Computed values

With optB86b-vdW+SOC, we obtain for BiRu2Mn (space group Fm-3m, no. 225) (lattice fixed to that of MnRu2Sb) a magnetic moment of 1.0 μB/atom. Calculations on In3Ti2La (space group P4/mmm, no. 123) (lattice fixed to that of LaSc2In3) with HSE06 hybrid DFT yield a magnetic moment of 0.5 μB/atom. With DFT-LDA, we obtain for L12 Pd3Cr (+2.25% [110]/[001] shear strain) (remark: not the ground state) a magnetic moment of 0.6 μB/atom. Calculations on ZrHfFe2Mn2Si4 (space group C222, no. 21) with WC yield a magnetic moment of 0.8 μB/atom. With DFT (PBEsol), we obtain for Fe4RuV (space group F-43m, no. 216) (remark: doubtful) a magnetic moment of 0.8 μB/atom. With HSE06 hybrid DFT, we obtain for GdPb3 (space group R-3m) a magnetic moment of 1.8 μB/atom. With DFT-LDA, we obtain for SnCoCa (space group P4/nmm, no. 129) a magnetic moment of 0.2 μB/atom. Calculations on Co6RhPd3 (space group Amm2, no. 38) with r2SCAN meta-GGA yield a magnetic moment of 1.3 μB/atom. With optB86b-vdW, we obtain for GaCoIr2 (space group P4/mmm, no. 123) (remark: not the ground state) a magnetic moment of 0.3 μB/atom. Calculations on Zr2VSe2S4 (space group C2/m, no. 12) with HSE06+D3(BJ) (remark: doubtful: the cell isn't fully relaxed) yield a magnetic moment of 0.1 μB/atom. With rMS-RPBEl, we obtain for VSb4 (space group C2/c, no. 15) a magnetic moment of 0.3 μB/atom. With r2SCAN meta-GGA, we obtain for Sn2MoSe6 (space group C2/m, no. 12) a magnetic moment of 0.2 μB/atom. Calculations on iron(II) diphosphate (space group C2/m, no. 12) with SCAN yield a magnetic moment of 0.7 μB/atom. Calculations on Sn2FeLiO6 (space group R3, no. 146) with Hartree-Fock (remark: not the ground state) yield a magnetic moment of 0.5 μB/atom. With DFT-LDA, we obtain for CuPtCo (space group Imm2, no. 44) a magnetic moment of 0.7 μB/atom. Calculations on NiPd3Ag (space group C2/c) with r2SCAN meta-GGA yield a magnetic moment of 0.3 μB/atom. Calculations on Al3Rh2Mn (space group P4/mmm, no. 123) with optB88-vdW yield a magnetic moment of 0.4 μB/atom. Calculations on ZnPrLaCa (space group I4/mmm, no. 139) with PBEsol+U yield a magnetic moment of 0.7 μB/atom. Calculations on VAlGaInAs4 (space group Pm, no. 6) with HSE06 hybrid DFT yield a magnetic moment of 0.2 μB/atom. Calculations on RuNaF6 (space group R-3, no. 148) with MS2 yield a magnetic moment of 0.4 μB/atom. Calculations on SnNi2O4 (space group Fd-3m, no. 227) (lattice fixed to that of Ni2GeO4) with DFT (PBEsol) yield a magnetic moment of 0.6 μB/atom. Calculations on PtNiF6 (space group R-3, no. 148) (+1.5% biaxial (10-10) strain at constant perpendicular cell length) with PBEsol+U yield a magnetic moment of 0.2 μB/atom. In the lab, unstrained PtNiF6 (LiSbF6 type, R-3) shows a saturation moment per atom of 0.136 μB (4.2 K, magnetization vs 1/H). Calculations on VSe2 (space group R3m) (at 4 GPa) with r2SCAN+D3(BJ) yield a magnetic moment of 0.3 μB/atom. With DFT (PBEsol), we obtain for GaNiAu2 (space group P4/mmm, no. 123) (lattice fixed to that of Ir2NiGa) a magnetic moment of 0.0 μB/atom.